Simulation summary

Q: What does r²SCAN give for vanadium (V, which isn't a vacancy) on B's site in BN (space group F-43m) (charge +2) (remark: such values missed their lab check, which had only other elements)?
A: The B 1s core-electron binding energy shift ΔCEBE referenced to defect-free bulk (initial-state model, mean of 11 atoms at a distance of 2.6 Å from the defect centre) is 1.59 eV.